{"compound": "NiPtCa2N", "space_group": "No. 123", "system": "Sn on the Pt site (Sn_{Pt}), 1 in every 6 substituted", "method": "DFT (r2SCAN)", "unit cell dimension a [Å]": 5.011, "c lattice constant [Å]": 3.511, "average bond length at the dopant site (8 nearest neighbors) [Å]": 3.157, "relative variation of the volume per atom [%]": 1.941}
{"compound": "FeN2", "space_group": "No. 58", "system": "O on the N site (O_{N}), 1 in every 16 substituted", "method": "DFT (PBEsol)", "unit cell dimension a [Å]": 3.822, "cell length b [Å]": 4.565, "c lattice constant [Å]": 2.533, "average distance from the dopant site to its nearest neighbor [Å]": 1.465, "relative variation of the volume per atom [%]": 0.193}
{"compound": "AuTa14S2", "space_group": "No. 148", "system": "Cl on the S site (Cl_{S}), 1 in every 4 substituted", "method": "DFT (r2SCAN)", "unit cell dimension a [Å]": 7.454, "c lattice constant [Å]": 18.34, "average bond length at the dopant site (6 nearest neighbors) [Å]": 2.476, "relative variation of the volume per atom [%]": 0.179}
{"compound": "Ni3Ti2Mg", "space_group": "No. 123", "method": "DFT (r2SCAN)", "unit cell dimension a [Å]": 3.003, "c lattice constant [Å]": 9.168, "crystal density [g/cm³]": 5.946, "average distance from each atom to its closest neighbor [Å]": 2.548, "average nearest-neighbor distance around Mg (CN = 14) [Å]": 2.886}
{"compound": "Al4NAs3", "space_group": "C2", "method": "DFT (PBEsol)", "unit cell dimension a [Å]": 7.619, "cell length b [Å]": 10.64, "c lattice constant [Å]": 3.764}
{"compound": "Hg3Ta", "space_group": "No. 221", "system": "Pb on the Hg site (Pb_{Hg}), with 4.17% lead", "method": "DFT (r2SCAN)", "unit cell dimension a [Å]": 4.316, "average bond length at the dopant site (12 nearest neighbors) [Å]": 3.083, "relative variation of the volume per atom [%]": 0.735}
{"compound": "AlGaCu2Se4", "space_group": "No. 121", "system": "Br on the Se site (Br_{Se}), 1 in every 16 substituted", "method": "DFT (r2SCAN)", "unit cell dimension a [Å]": 5.610, "c lattice constant [Å]": 11.28, "average bond length at the dopant site (4 nearest neighbors) [Å]": 2.714, "relative variation of the volume per atom [%]": 2.264}
{"compound": "YSc3Al4N8", "space_group": "Cm", "method": "hybrid DFT (HSE06)", "unit cell dimension a [Å]": 9.729, "cell length b [Å]": 4.460, "c lattice constant [Å]": 8.467, "β (conventional cell) [degrees]": 115.8}
{"compound": "Ni2CoNaO6", "space_group": "No. 12", "method": "hybrid DFT (HSE06)", "unit cell dimension a [Å]": 4.792, "cell length b [Å]": 8.289, "c lattice constant [Å]": 5.890}
{"compound": "In3Ga2AlSb6", "space_group": "P2", "system": "Ge substituting for Ga, 1 in 4", "method": "DFT (r2SCAN)", "unit cell dimension a [Å]": 6.382, "cell length b [Å]": 6.395, "c lattice constant [Å]": 10.04, "average bond length at the dopant site (4 nearest neighbors) [Å]": 2.748, "relative variation of the volume per atom [%]": 1.253}
{"compound": "Sn2Mg2GeO8", "space_group": "No. 12", "system": "Sb on the Sn site (Sb_{Sn}), 1 in every 4 substituted", "method": "DFT (r2SCAN)", "unit cell dimension a [Å]": 11.76, "cell length b [Å]": 3.109, "c lattice constant [Å]": 9.902, "average bond length at the dopant site (6 nearest neighbors) [Å]": 2.153, "relative variation of the volume per atom [%]": 1.136}
{"compound": "Fe6GeSi", "space_group": "No. 123", "method": "DFT (r2SCAN)", "unit cell dimension a [Å]": 3.634, "c lattice constant [Å]": 7.251}
{"compound": "Chevrel-phase Mo6SrSe8", "system": "P on the Se site (P_{Se}) (3-fold site), 1 in every 16 substituted", "method": "DFT (r2SCAN)", "unit cell dimension a [Å]": 9.627, "c lattice constant [Å]": 12.14, "average bond length at the dopant site (3 nearest neighbors) [Å]": 2.418, "relative variation of the volume per atom [%]": -0.580}
{"compound": "V2Ba3O8", "space_group": "No. 166", "system": "P on the O site (P_{O}) (5-fold site), with 12.5% phosphorus", "method": "hybrid DFT (HSE06)", "unit cell dimension a [Å]": 6.525, "c lattice constant [Å]": 20.82, "average distance from the dopant site to its nearest neighbor [Å]": 2.265, "relative variation of the volume per atom [%]": 16.49}
{"compound": "β-MoMgO4", "method": "hybrid DFT (HSE06)", "unit cell dimension a [Å]": 10.30, "cell length b [Å]": 9.309, "c lattice constant [Å]": 7.026}
{"compound": "MnCoCaGe2", "space_group": "No. 119", "system": "Si on the Ge site (Si_{Ge}), 1 in every 10 substituted", "method": "DFT (PBEsol)", "unit cell dimension a [Å]": 3.922, "c lattice constant [Å]": 10.45, "average bond length at the dopant site (5 nearest neighbors) [Å]": 2.353, "relative variation of the volume per atom [%]": -0.702}